Ba₄PtN in C2/m, #12
functional: r2SCAN+rVV10
⟨q_Bader⟩(Ba): 0.87 e
⟨q_Bader⟩(Pt): -1.67 e
⟨q_Bader⟩(N): -1.83 e

Zr₂FeCo₆ in C2/m, #12
functional: r2SCAN
⟨q_Bader⟩(Zr): 1.53 e
⟨q_Bader⟩(Fe): -0.18 e
⟨q_Bader⟩(Co): -0.48 e

Li₂TlF₅ in Cmcm, #63
functional: r2SCAN
⟨q_Bader⟩(Li): 0.92 e
⟨q_Bader⟩(Tl): 1.94 e
⟨q_Bader⟩(F): -0.76 e

Mg3Rh2PtZn3 in P-62m
functional: r2SCAN
⟨q_Bader⟩(Mg): 1.58 e
⟨q_Bader⟩(Rh): -1.28 e
⟨q_Bader⟩(Pt): -2.03 e
⟨q_Bader⟩(Zn): -0.05 e